Calculated properties

r²SCAN+rVV10 predicts that single Cs atom on freestanding h-BN monolayer with a 21.8° tilt grain boundary of pentagon-heptagon (5-7) pairs containing N-N bonds (landing site when arriving from above) has a QTAIM charge of Cs of 0.22 e, a local magnetic moment on the Cs atom from Hirshfeld partitioning of 0.69 μ_B, a total magnetic moment of 1 μ_B, a closest Cs–N distance of 3.41 Å and a closest Cs–B distance of 3.65 Å.